{"compound": "Pb2Sn2S3Se", "space_group": "Pmmm", "method": "PET-OMat-S (machine-learned potential)", "remark": "doubtful: the cell and its end members may not have kept one structure", "energy of mixing ΔE_mix (reference states: Pb4S3Se and Sn4S3Se, both in space group Pmmm) [meV atom⁻¹]": 9.928}